rev-vdW-DF2 gives the Br_S defect in orthorhombic GeS (12.5% Br doping, +1.2% biaxial strain in the (100) plane) a lattice parameter a of 10.80 Å, a unit-cell edge length b of 3.732 Å, a c of 4.331 Å, a mean distance between the dopant and its 3 nearest neighbours of 2.863 Å and a change in average atomic volume of 2.393 %.
DFT (r2SCAN) predicts that the O_C defect (next to 2 Nb and 4 Ta) in TaNbCN (Pmm2) (1-in-8 replacement) has a lattice parameter a of 2.873 Å, a unit-cell edge length b of 2.989 Å, a c of 10.34 Å, a mean distance between the dopant and its 6 nearest neighbours of 2.272 Å and a change in average atomic volume of -0.318 %.
DFT (PBEsol) gives a (010)-oriented In₂Sn surface (C2/m) (film 6.7 angstroms in thickness) a mean distance to the closest neighbouring atom of 3.152 Å, a slab thickness between the outermost nuclei of 4.975 Å and a shortest interatomic distance of 3.069 Å.
r2SCAN+rVV10 gives a nanosheet of C (R3̄m) (2-layer) (remark: doubtful) a work function of 4.3 eV. Experimentally, C (graphene) has a work function of 4.5 eV (monolayer, pristine, undoped).
PET-OMAD-S (machine-learned potential) predicts that MoGeSi (P2₁/m) has a ΔEf of -0.4 eV per atom.
r2SCAN+D3(BJ)-ATM predicts that the Bi_Te defect in Pt₂S₂SeTe (Pm) (1-in-8 replacement) (remark: doubtful: it includes the strain energy of another functional's geometry) has a substitution energy of -0.1 eV.
PET-OMat-S+D3(BJ) (machine-learned potential) gives the V_In⁰ defect (site 3 of 3) in AlIn₃O₆ (R3) (40-atom cell, chemical potentials of the pure elements) a defect formation enthalpy ΔHf of 7.8 eV.
DFT (PBEsol) gives a neutral Li interstitial in Sn2GeSiO8 (Cmm2) (24-atom cell) a maximum displacement of a host atom from its unrelaxed position of 0.153 Å.
DFT (PBE) predicts that the V_Al⁰ defect (next to 6 Al and 6 Nb) in HfNb₃Al₂C₂ (P3m1) (32-atom cell, chemical potentials of the pure elements) has a defect formation enthalpy ΔHf of 3.0 eV.
PET-MAD-S 1.6 (machine-learned potential) gives BaSr (Pm3̄m) a θD from the mean sound velocity of 88.58 K.
PET-OMat-S (machine-learned potential) predicts that a neutral Al vacancy in A15 Mo3Al (Pm-3n) (32-atom cell, Al-rich) has a defect formation enthalpy ΔHf of 3.6 eV.
DFT (PBEsol) gives the (010) surface of CoAg2Cu (C2/m) (8.0 Å film) a net magnetic moment μ of 0.4 Bohr magnetons per atom.
DFT (PBE) gives Au₃Ag₃Sn₂ (Amm2) a D(E) averaged from about 0.4 eV below to about 0.4 eV above EF of 0.310 states/eV per atom.
r2SCAN+D3(BJ) predicts that SnGeBi₄Te₈ (Cm) (remark: doubtful: the gap is so narrow that the bands may be inverted) has a reciprocal of the direction-averaged inverse hole effective mass of 0.422 mₑ.
HSE06@PBE gives a (010)-oriented ferroelectric NaNO₂ surface (film 8.1 angstroms in thickness) a VBM depth below vacuum of 7.5 eV.
DFT (r2SCAN) predicts that Cd₆Hg₂MgZnSe₁₀ (P1) has a D_calc of 5.790 g/cm^3, a mean distance to the closest neighbouring atom of 2.591 Å, a lattice parameter a of 7.436 Å, a unit-cell edge length b of 7.438 Å, a c of 11.38 Å and an average distance from Zn to its 4 nearest neighbors of 2.481 Å.